Crystal; Space group; System; Theory; WF [eV]
lanthanum technetium silicide LaTcSi; P4/nmm; (001) face; r2SCAN meta-GGA; 2.0
strontium rhodium antimonide SrRh2Sb2; I4/mmm; (103) face; r2SCAN+rVV10; 4.0
actinium thorium nitride AcThN2; R-3m; (10-14) face; DFT (PBE); 2.0
Ba2Bi; I4/mmm; (001) surface; r2SCAN+rVV10; 1.8